DFT results

Within DFT-r2SCAN, Ca2ZnAl2 (#71) is found to have a formation energy from the elements of -0.27 eV/atom.

Within DFT-r2SCAN, MgPt7 (#225) is found to have an interband imaginary permittivity ε″ at 0.5 eV of 99, an interband imaginary permittivity ε″ at 0.75 eV of 62, an interband imaginary permittivity ε″ at 1 eV of 44, an interband imaginary permittivity ε″ at 1.25 eV of 36, an interband imaginary permittivity ε″ at 1.5 eV of 24 and an interband imaginary permittivity ε″ at 2 eV of 15.

Zr3CuS (Cmcm) was studied in DFT-r2SCAN, where its energy width ΔE of the hyperbolic window equals 0.00 eV and its avg. Im ε_inter for λ from 800 to 2500 nm equals 31.

BaMg2Ag2Ga2 (#166) was studied in DFT-r2SCAN, where its energy width ΔE of the hyperbolic window equals 0.00 eV and its avg. Im ε_inter for λ from 800 to 2500 nm equals 31.

Within r2SCAN shifted to the HSE06 gap, Rb2Te2O7 (#55) is found to have a RI (long-wavelength limit) of 1.83, an electronic contribution to the dielectric constant of 3.35, a refractive index at 589 nm of 1.87, a static electronic birefringence of 0.023, a birefringence Δn at 589 nm of 0.024 and an Abbe number (νd) of 23.

Within DFT-r2SCAN, La(SeO3)2 (#14) is found to have an E(VB) − E(VB−1) in the spin channel of the valence-band maximum of 0.00 eV.

Within r2SCAN+rVV10, Na6BaI8 (Fm-3m) is found to have a me* of 0.30 mₑ.

Within DFT-r2SCAN, Ni5MnSe8 (#216) is found to have a volume of 18.5 Å³/atom.